First-principles data

[ωB97X-D3(BJ)] gaseous TaCl2Br3⁻, doublet, anion of: tribromodichlorotantalum: smallest Br-Ta-Cl angle = 90 degrees, largest Br-Ta-Cl angle = 179 degrees, Cl-Ta-Cl angle = 91 degrees